{"formula": "a single Ni adatom at an A step (with a square microfacet) of Ru(0001)", "xc": "transition-state theory on PBEsol", "remark": "the same calculation in r2SCAN+rVV10 missed its lab check on barriers", "rate constant k(25 °C) per path for descent of the step by hopping [s⁻¹]": 4.1, "rate constant k(100 °C) per path for descent of the step by hopping [s⁻¹]": 1000, "rate constant k(250 °C) per path for descent of the step by hopping [s⁻¹]": 520000, "rate constant k(400 °C) per path for descent of the step by hopping [s⁻¹]": 1.7e+07}